Crystal, System, Functional, Remark, Result
hydroxylated hexagonal La2O3(0001) at a coverage of 10.0 OH per nm², "reaction O-H* + Zr(NEtMe)4 → O-Zr(NEtMe)3* + HNEtMe (first ligand exchange), 1.20 nm² cell", HSE06-D3(BJ)//r²SCAN+rVV10, r2SCAN+rVV10 missed its lab check on barriers; crowded by its periodic images, "activation energy from the adsorbed state 0.21 eV; ΔETS with reactants at infinite separation as reference -2.00 eV; energy barrier of the reverse surface reaction, from adsorbed products 0.45 eV"
GeS2 in the amorphous state, "reaction S-S + H2 → S-H + H-S of one molecule with one S-S bond, at the bond with the lowest transition state found", r²SCAN on r²SCAN+rVV10 geometries, "barely checked against measurements; a learned potential made the glass; probably about 0.2 eV too low, to judge by coupled cluster on molecules", reaction barrier measured from the molecule's most stable state beside the bond 2.08 eV
H-Si(111) surface with each top Si atom singly terminated, "etch step (*Si)2SiI2 + I2(g) → (*Si)SiI3 + *SiI (I2 breaking the Si-Si back bond; once the site has reacted with 1 HI), 1.15 nm² cell", HSE06-D3(BJ)//r²SCAN+rVV10, r2SCAN+rVV10 missed its lab check on barriers; a lower path may exist; other bonds change too; the saddle covers only part of the step, activation energy from the adsorbed state 1.98 eV; saddle-point energy relative to the separated-reactant asymptote 1.26 eV; reverse barrier from an intermediate 0.23 eV; ΔE‡_overall (maximum of Ej − Ei with state j after state i) 1.98 eV
α-quartz SiO2(10-10) with 7.6 vicinal silanols per nm², "etch step (*O)Si(OH)3 + H2O(g) + H2O(g) → *OH + H2O(g) + Si(OH)4(g) (H2O breaking the last Si-O back bond, with a second H2O as the proton's relay; once the site has reacted with 2 H2O), 1.31 nm² cell", HSE06-D3(BJ)//r²SCAN+rVV10 with a CCSD(T) cluster correction, r2SCAN+rVV10 missed its lab check on barriers; a higher saddle may lie on the way; other bonds change too, "activation energy from the adsorbed state 1.76 eV; saddle-point energy relative to the separated-reactant asymptote 0.51 eV; backward activation energy Ea,b (adsorbed products as reference) 1.20 eV"
"4H-SiC(000-1), with one H on each top C atom", "etch step (*Si)3CH + O(g) → (*Si)3C• + OH(g) (O• taking H), 0.98 nm² cell", RPBE//r²SCAN+rVV10, "r2SCAN+rVV10 missed its lab check on barriers; on the hexagonally stacked one of this polytype's two terraces; semilocal DFT tends to lower or remove radicals' barriers; the gas has taken charge in one state, which semilocal DFT tends to put too low", activation energy from the adsorbed state 0.01 eV
(100) surface of Si0.5Ge0.5 in the 2×1 reconstruction with one H at each end of every dimer, "etch step (*Ge)(*Si)Si(OH)2 + H2O(g) + H2O(g) → (*Si)Si(OH)3 + *GeH + H2O(g) (H2O breaking the Si-Ge back bond, with a second H2O as the proton's relay; once the site has reacted with 1 H2O), at the Si that starts bonded to O at 1.64, O at 1.65, Si at 2.36 and Ge at 2.40 Å, whose 2.40 Å bond breaks, 1.22 nm² cell", HSE06-D3(BJ)//r²SCAN+rVV10 with a ωB97M-V cluster correction, r2SCAN+rVV10 missed its lab check on barriers; one random arrangement of the alloy, "activation energy from the adsorbed state 1.30 eV; saddle-point energy relative to the separated-reactant asymptote 0.32 eV; backward activation energy Ea,b (adsorbed products as reference) 1.34 eV"
hydroxylated m-ZrO2(-111) with 4.5 bridging OH per nm², "reaction O-H* + AlCl3 → O-AlCl2* + HCl (first ligand exchange), 1.33 nm² cell", HSE06-D3(BJ)//r²SCAN+rVV10, r2SCAN+rVV10 missed its lab check on barriers; no saddle was found, activation energy from the adsorbed state 1.60 eV
"Ge(110), with one H on each top Ge atom", "etch step (*Ge)(*GeH)2GeCl + H2O(g) → (*Ge)(*GeH)GeCl(OH) + *GeH2 (H2O breaking the Ge-Ge chain bond), 1.36 nm² cell", HSE06-D3(BJ)//r²SCAN+rVV10 with a ωB97M-V cluster correction, r2SCAN+rVV10 missed its lab check on barriers, activation energy from the adsorbed state 2.65 eV; saddle-point energy relative to the separated-reactant asymptote 2.43 eV; ΔE‡_rev 1.25 eV
"alpha-AlF3 (01-12), 6-fold coordinated site", "ligand transfer F* + Ga(NMe2)3 → NMe2* + GaF(NMe2)2, which hands NMe2 to a top Al atom (originally bonded to 6 F), 1.92 nm² cell", rev-vdW-DF2//r²SCAN+rVV10, r2SCAN+rVV10 missed its lab check on barriers; the saddle may be that of another motion, "activation energy from the adsorbed state 1.77 eV; saddle-point energy relative to the separated reactants -1.10 eV; transition-state energy relative to the adsorbed products 0.76 eV; maximum energy climb along the path through desorption, from any state to a later one 3.39 eV"
fluorinated wurtzite ZnO(0001) with 5.6 F per nm² in bridging sites, "etch step *ZnF + HF(g) → *ZnF-F + H (on 1 O), where F is shared with Zn and Zn (HF splitting its H-F bond), at a site with one Zn that starts bonded to O at 1.93, O at 1.93, O at 1.94 and F at 2.07 Å, 1.08 nm² cell", rev-vdW-DF2//r²SCAN+rVV10, not checked against measurements; a barrierless path may exist; the polar slab has an unscreened field, activation energy from the adsorbed state 1.27 eV; saddle-point energy relative to the separated-reactant asymptote 0.36 eV; ΔE‡_rev 0.50 eV
adsorbate-free β-Mo2N(001), "etch step *Mo + *NH2 + HF(g) → *Mo-F + NH3(g) (HF turning NH2 into NH3; once the site has reacted with 2 HF), 1.44 nm² cell", rev-vdW-DF2//r²SCAN+rVV10, "not checked against measurements; a barrierless path may exist; a higher saddle may lie on the way; its electronic state is in doubt; r2SCAN+rVV10's magnetism here may be an artefact; the surface is metastable, as it has a lower form", activation energy from the adsorbed state 0.44 eV; saddle-point energy relative to the separated reactants -0.34 eV; transition-state energy relative to the adsorbed products 1.04 eV
β-phase Si3N4 (10-10) surface functionalized with NH2 at 4.5 groups/nm² and NH at 4.5 groups/nm², "etch step (*N)SiF3 + HF(g) + H2O(g) → *NH + H2O(g) + SiF4(g) (HF breaking the last Si-N back bond, with H2O as the proton's relay; once the site has reacted with 2 HF; the site also has a dative bond to *NH2), 1.32 nm² cell", RPBE//r²SCAN+rVV10, r2SCAN+rVV10 missed its lab check on barriers, "activation energy from the adsorbed state 1.19 eV; saddle-point energy relative to the separated-reactant asymptote 0.49 eV; backward activation energy Ea,b (adsorbed products as reference) 1.80 eV; overall activation barrier including desorption (largest uphill energy difference from any state to a later one) 1.19 eV"
bare monoclinic HfO2(-111), "reaction GaMe3 → GaMe2* + Me* (dissociative adsorption), 1.31 nm² cell", rev-vdW-DF2//r²SCAN+rVV10, r2SCAN+rVV10 missed its lab check on barriers; the saddle may be that of another motion, activation energy from the adsorbed state 0.37 eV; saddle-point energy relative to the reactant asymptote -0.90 eV; ΔE‡_rev 0.07 eV
ZrSiO4 in the amorphous state, "reaction Si-O + H2 → Si-H + H-O of one molecule with one Si-O bond, at one 1.65 Å bond picked as typical, with the attacked Si bonded to 4 O, and the leaving O to 1 Si and 2 Zr at angles of 98° and 139° to the bond", rev-vdW-DF2 on r²SCAN+rVV10 geometries, "barely checked against measurements; a learned potential made the glass; probably about 0.2 eV too low, to judge by coupled cluster on molecules; the search is unsure in glasses with a metal; includes the molecule's move from another atom, where it may react more easily; the attacked bond doesn't fully break", reaction barrier measured from the molecule's most stable state beside the bond 2.19 eV
bare (110) surface of InAs, "etch step CH3Cl(g) → CH3 (on 1 As) + Cl (on 1 In) (CH3Cl breaking its C-Cl bond), 1.57 nm² cell", HSE06-D3(BJ)//r²SCAN+rVV10, not checked against measurements, activation energy from the adsorbed state 0.68 eV; saddle-point energy relative to the separated-reactant asymptote 0.09 eV; ΔE‡_rev 1.61 eV
clean (111)B surface of GaAs with 2×2 reconstruction, "reaction H2S(g) → SH* + H* (dissociative adsorption) at two atoms of one trimer (bare As and bare As), 1.66 nm² cell", RPBE//r²SCAN+rVV10, r2SCAN+rVV10 missed its lab check on barriers, "activation energy from the adsorbed state 1.61 eV; ΔETS with reactants at infinite separation as reference 1.64 eV; overall barrier height, largest energy difference between any state and a later, higher one 1.64 eV"
bare TiN(100) surface, "etch step CH3Cl(g) → CH3 (on 1 Ti) + Cl (on 1 Ti) (CH3Cl breaking its C-Cl bond), 1.16 nm² cell", RPBE//r²SCAN+rVV10, not checked against measurements; its electronic state is in doubt, "activation energy from the adsorbed state 0.45 eV; saddle-point energy relative to the separated reactants 0.58 eV; backward reaction barrier 1.80 eV; maximum energy climb along the reaction path, from any state to a later one 0.58 eV"